Calculated properties

Compound	Case	Theory	Remark	net Ru atom uptake per ALD cycle at 200 °C [atoms/nm²]
thermal ALD of ruthenium films on Ru(0001) from Ru(CO)5, with N2H4 as the second reactant	doses: 10 Pa for 2 s then 100 Pa for 10 s, with 5 s purges	a mean-field microkinetic model on rev-vdW-DF2 (worse than guessing on published processes)	this model missed its lab check; the model has no sink for the precursor's carbon, so any that stays limits growth; unlimited, CVD-like growth from an endless supply of gas, with solid C favoured	1500